PBEsol ΔSCF on r²SCAN+rVV10 geometries gives a Si atom (in C6H14NSi; bonded to N, and to 3 Pd of the surface) of reacted SiH3(NiPr2) (split into C6H14NSi (on Pd) and 3 × H (on Pd)) on clean Pd(111) surface (at a coverage of 0.95/nm²) (remark: not checked against measurements; other products may be lower) a ΔBE(Si 2p3/2) vs. Si bonded to 3 H and N in SiH3(NiPr2)(g) (adsorbate-free surface work function added) of -1.20 eV.